NiW5Mo2S14 (space group P1) was studied in r²SCAN+rVV10, where its energy of formation equals -0.87 eV per atom.

Within r2SCAN meta-GGA, Ti6TaPd9 (space group P4mm) is found to have a shear modulus of 52 GPa and a Young's modulus of 143 GPa.

Within r²SCAN+rVV10, a neutral Ag vacancy in LiAg2VS4 (space group I-4) (Ag-rich) is found to have a defect formation energy of 1.12 eV.

Within r2SCAN meta-GGA, a (110)-oriented Fe3Al surface (space group P4/mmm) is found to have a surface energy of 2.15 J/m².

Cs8Hf2Zr2Ti11GeO35Te (space group P1) was studied in G0W0 with spin-orbit coupling, where its calculated band gap equals 4.45 eV.

Within HSE06 hybrid DFT, Li2GdAlNb20O32 (space group P1) is found to have a calculated band gap of 1.12 eV.

Within r2SCAN meta-GGA, La2TiN3 (space group Immm) is found to have a density of 6.43 g/cm³, an energy above competing phases of 107 meV/atom and a cohesive energy of 6.04 eV/atom.

W2IrN (space group P-6m2) was studied in r2SCAN meta-GGA, where its net moment equals 0.00 μB per atom.

Within r2SCAN meta-GGA, Ca5Ir2ICl (space group R3m) is found to have a shear modulus of 13 GPa and a Young's modulus of 34 GPa.

MnSe2O7 (space group C2/c) was studied in r²SCAN+U+rVV10, where its bulk modulus equals 27 GPa.

Sc2ReSi2 (space group Immm) was studied in r2SCAN meta-GGA, where its bulk modulus equals 143 GPa.

Within r2SCAN meta-GGA, a (001)-oriented Rb4Mg4RhBi3 surface (space group C2/m) (remark: on (001), C next to Rh, H to Mg, Rb and Rh) is found to have an energy of CH4's fragments side by side in r2SCAN of 0.18 eV.

KZr3O2N2 (space group P-3m1) was studied in r2SCAN meta-GGA, where its volume equals 13.1 Å³ per atom.

Within r²SCAN+rVV10, Co4GaGeAs2 (space group Pm) is found to have a shear modulus of 96 GPa and a Young's modulus of 239 GPa.

Within r2SCAN meta-GGA, Ti5Ta2Re3Ni2Cu6 (space group P4/mmm) is found to have a density of 11.01 g/cm³, an energy above competing phases of 3 meV/atom, a cohesive energy of 5.55 eV/atom and a states at Fermi level of 0.35 per eV per atom.

Within RPBE, a (10-12)-oriented Mn5Ge3 surface (space group P63/mcm) (slab: large) is found to have an adsorption energy of O by RPBE of -0.38 eV.